At the DFT-PBE level, B2 MnNi in No. 221 (remark: not the ground state) shows a density of states within about 0.4 eV of the Fermi level of 0.841 states/eV per atom and a largest spin moment on one atom of 3.426 μB. According to DFT-PBEsol, HfZrMn4 in P63mc (spins ferromagnetic) has a density of states within about 0.4 eV of the Fermi level of 1.253 states/eV per atom, a spin polarisation near the Fermi level of 12.90 % and a largest spin moment on one atom of 0.781 μB.